Simulation summary

1. wurtzite aluminum nitride (P63mc, No. 186), complex formed by Sc incorporated on the Al sublattice and an Al vacancy (Sc_Al–V_Al), charge -2, spin 1/2, about C1 symmetry, nucleus: Al with 4 N at 1.87 to 1.90 Å, 1.87 Å from the atom with the most spin, the higher in isotropic coupling's size of 2 such: HSE06 (remark: the isotropic part lacks core polarization) ²⁷Al Fermi contact coupling A_iso -29.5 MHz, b(²⁷Al) = (A∥ − A_iso)/2 1.24 MHz
2. amorphous Ta2O5 with a surface OH density of 4.7 nm⁻², Mo atom (bonded to 2 O and 2 Cl, and to 2 O of the surface) of intact adsorbed MoO2Cl2, 0.79 nm⁻² coverage: HSE06 ΔSCF on r2SCAN+rVV10 geometries (remark: its lab check passed, but had no case like this; one small patch, and a learned potential made the glass; the surface is metastable, as it has a lower form; its calibration, in a metal, may not carry over; less sure, as electrons probably drifted into a level that the hole pulls down; functionals disagree widely; less sure for a transition metal in a compound) EB(Mo 3d5/2) (adsorbate-free surface E_vac = 0, calibrated to one experimental line) 238.30 eV
3. gas-phase formation of Hf(OH)4 and HF from Hf(OH)3F and H2O by protonolysis: transition-state theory with Eckart tunneling on r2SCAN-D4//ωB97X-D3(BJ) (remark: the same calculation in ωB97M-V missed its lab check on rates) log₁₀ of the rate coefficient in cm³ molecule⁻¹ s⁻¹ at 100 °C in the high-pressure limit -17.4, log₁₀ of the rate coefficient in cm³ molecule⁻¹ s⁻¹ at 200 °C in the high-pressure limit -15.6, log₁₀ of the rate coefficient in cm³ molecule⁻¹ s⁻¹ at 300 °C in the high-pressure limit -14.5, log₁₀ of the rate coefficient in cm³ molecule⁻¹ s⁻¹ at 400 °C in the high-pressure limit -13.9
4. o-hafnia (Pca21, No. 29), complex formed by Sr incorporated on the Hf sublattice and Y incorporated on the Hf sublattice (Sr_Hf–Y_Hf), charge 0, spin 1/2, about C1 symmetry, nucleus: Hf with 7 O at 2.02 to 2.25 Å, 4.39 Å from the atom with the most spin: HSE06 (remark: a lower, rearranged state exists; the electron may be partly the host's own; the isotropic part lacks core polarization) ¹⁷⁷Hf HFC principal value Aii (lowest in magnitude) 2.55 MHz, intermediate-magnitude principal value of the ¹⁷⁷Hf hyperfine tensor 2.70 MHz, principal component of A(¹⁷⁷Hf) with the largest absolute value 10.0 MHz
5. OH-terminated α-cristobalite SiO2(101) with 4.9 single Si-OH groups per nm², band of the O-H stretch of hydrogen-bonded OH bonded to Si (one mode per cell) at the reacting site after the step O-HfCl3* + H2O2 → O-HfCl2(OOH)* + HCl (earlier: HfCl4 binds at O-H and loses Cl as HCl), cell covering 1.6 square nanometres: HSE06-D3(BJ) (remark: not checked against measurements; the product may have lower forms) IIR per cell (E ⊥ surface) 130 km/mol
6. (111)-oriented silicon in which every top surface atom carries one H atom, etch step (*Si)SiBr3 + HBr(g) → *SiH + SiBr4(g) (HBr breaking the last Si-Si back bond), computational cell spanning 1.15 nm² in the surface plane: HSE06-D3(BJ)//r2SCAN+rVV10 (remark: its k-points omit Γ, so the gap may be too wide) calculated Eg of the thin slab before reaction, surface states included 1.85 eV, highest occupied level of the slab relative to the vacuum level before reaction -5.60 eV, vacuum-aligned LUMO level of the starting slab -3.75 eV, calculated Eg (thin slab with surface states, after the step, any gaseous product desorbed) 1.85 eV, highest occupied energy level of the slab relative to vacuum after the reaction step and removal of any gaseous product -5.27 eV, E_LUMO − E_vac of the slab (after the step, any gaseous product desorbed) -3.42 eV
7. clean (110)-oriented GaAs surface, reaction In(CH3)3(g) → In(CH3)2* + CH3* (dissociative adsorption; In(CH3)2 goes to the As atom and CH3 to the Ga atom) at two top atoms that face each other across a trough (bare Ga and bare As), cell cross-section 1.35 nm² parallel to the surface: r2SCAN+rVV10 (remark: this method missed its lab check on barriers; a lower path may exist; no saddle was found; the barrier from the intact adsorbed state is unknown) forward barrier from the beginning of the reaction path 0.00 eV
8. OsAl (Pm-3m, No. 221), vacancy-mediated migration of Be, substitutional on the Al site, paired with V_Al: r2SCAN QB(Be, TS) from Bader charge analysis 1.58 e, m_Be at the TS 0 μB, V_rel (saddle point) -2.8 Å³, minimum Be-Os distance at the transition state 2.43 angstrom, minimum Be-Al distance at the transition state 2.78 angstrom
9. a single Ta adatom at a B step (with a triangular microfacet) of Os(0001): transition-state theory on RPBE with r2SCAN+rVV10's prefactor (remark: the same calculation in r2SCAN+rVV10 missed its lab check on barriers) single-path rate of terrace migration by hopping at 25 °C 180 s⁻¹, single-path rate of terrace migration by hopping at 100 °C 19000 s⁻¹, single-path rate of terrace migration by hopping at 250 °C 3.9e+06 s⁻¹, single-path rate of terrace migration by hopping at 400 °C 7.6e+07 s⁻¹
10. product complex in the Ga(C2H4)(C2H5)2 + NH3 abstraction channel of the gas-phase Ga(C2H5)3 + NH2 reaction, spin-1/2 state: ωB97X-D3(BJ) S − ΣS(free reactants) at 298 K, 1 bar -135.0 J/(mol K), additional inter-reactant Ga–N bond distance 2.16 angstrom, Mayer bond order of the additional Ga–N bond between the two reactants 0.42, sum of Hirshfeld atomic charges Σq over the fragment from reactant 1 -0.11 e, total spin population on the atoms of the first reactant 0.98
11. Ru (P63/mmc), ordered alloy with Ge on 1 of 16 Ru sites, neutral Ru15Ge cell of symmetry P-6m2, in tension along [0001], other stresses relaxed: PBEsol (remark: not checked against measurements; earlier instabilities weren't tested; the pure host has one before its peak) theoretical tensile strength, taken at the first true-stress peak 35.8 GPa, critical engineering strain εc at peak tensile stress 11.2 %, ideal tensile strength change (σ_alloy − σ_host)/σ_host -24.9 %
12. reaction Rh(acac)(cod)* → Rh(cod)* + acac* on Rh(111) precovered with 23.5 B per nm², 1.57 nm² cell, acac: acetylacetonate, cod: 1,5-cyclooctadiene: RPBE//rev-vdW-DF2 (remark: the surface itself rearranges; an adsorbed state may be short-lived; the layer has a lower arrangement that the search missed; the barrier may be far too high, as the path may not begin at the reactant's lowest pose; the saddle has no imaginary mode on a rigid slab; the search may have missed a lower arrangement of the layer; DFT didn't follow the whole path; the saddle is mainly another motion than the bond's breaking) energy barrier for the surface reaction from the adsorbed initial state 0.41 eV